DFT results

When the point defect V_O in indium gallium zinc oxide (InGaZnO4) [P2/m, monoclinic] (Ga and Zn ordered in rows, charge 0, on the O site with 2 Ga at 1.88 to 2.15 Å and 2 Zn at 1.97 Å, atom: Ga with 4 O at 1.95 to 2.19 Å, 1.6 Å from the defect) is calculated with PBEsol ΔSCF on r²SCAN geometries (remark: such values missed their lab check, which had only other elements), the change in gallium 2p binding energy from its perfect-crystal value is -0.34 eV.